Calculated properties

(100) TiO2/SiO2 SL (anatase), 1 and 1 cation planes in turn, stress-free, space group P21/m, the ideal anatase cell's axes, single domain at 0 K and fixed strain
functional: PBEsol
remark: the same calculation in r2SCAN+rVV10 missed its lab check
permittivity between fields of ±1 MV/cm (normal to the layers): 15.3
polarization induced by 1 MV/cm (normal to the layers): 1.26 μC/cm²
energy density stored at 1 MV/cm (normal to the layers): 0.63 J/cm³